Compound; Space group; System; Method; Computed bandgap [eV]
NaAsSeTe; P3m1, no. 156; in the unit cell of NaSbSeTe; DFT (PBEsol); 0.41
gamma-iron orthosilicate; -; (001) plane strained biaxially by +1.5%; DFT (PBE); 0.00